Computed values

compound; space group; system; method; remark; result
Ba1 Ir1 Zr1; P4/nmm, #129; neutral Ir antisite on the Zr site, 24-atom simulation cell; r²SCAN; -; "average outward displacement of the defect's nearest neighbors -0.107 Å; maximum displacement of a host atom from its unrelaxed position 0.129 Å"
Mn2 O6 Sn1 Zn1; R3, #146; neutral Mn antisite on the Sn site, 40-site supercell, all Δμ = 0 relative to the elemental phases; BLYP; doubtful: it includes the strain energy of another functional's geometry; defect formation enthalpy ΔH_f -1.42 eV
TaNb4Mn5; P4/mmm; (101) surface, 8.9 Å film; WC; doubtful: it includes the strain energy of another functional's geometry; specific surface energy 3.62 J/m^2
Ag1 Ba2 Ir1 N1; P4/mmm, #123; neutral vacancy on the Ir sublattice, 30-atom simulation cell; r²SCAN; -; "average outward displacement of the defect's nearest neighbors 0.142 Å; maximum displacement of a host atom from its unrelaxed position 0.142 Å"
Pd1 Rh2 Ru1; R-3m, #166; -; GGA-PBEsol; -; lowest optical-branch frequency at the BZ center (negative for an imaginary mode) 80.63 1/cm
Ag1 Al2 Cu2 Pt3; Pmmm, #47; neutral Al antisite on the Cu site, 32-site supercell, all Δμ = 0 relative to the elemental phases; GGA-PBEsol; -; defect formation enthalpy ΔH_f -0.88 eV
A15 Mo3Ge; -; substitutional Ni impurity at the Ge site, 25% Ni-doped; v2-sregTM; -; electronic density of states near the Fermi level (within about 0.4 eV) 0.587 states/eV per atom
Ca2 Ir1 Mg3; P6_3/mmc, #194; -; r²SCAN; -; ΔE_f -0.23 eV atom⁻¹
(110) Mg1 Sc1 Zr2 surface; P4mm, #99; 11.1 Å slab; DFT-LDA; -; vacuum work function 3.73 eV
1T-HfTe2; P-3m1; -; r²SCAN; -; "electronic density of states near the Fermi level (within about 0.2 eV) 0.158 states/eV per atom; average electron speed at the Fermi level 3.667 10⁵ m/s"
Ir1 Pd3 Sc2 Si4; C222, #21; substitutional In impurity at the Pd site (4-fold site), 1 of 9 replaced; r²SCAN; -; "unit-cell parameter a 5.532 Å; lattice parameter b 5.536 Å; unit-cell parameter c 10.56 Å; mean dopant-site bond length (CN = 4) 2.581 Å; relative variation of the volume per atom 1.571 %"
(101) Fe8 Si1 surface; I4/mmm, #139; 6.2 Å slab; HISS; -; theoretical band-gap energy 0.00 eV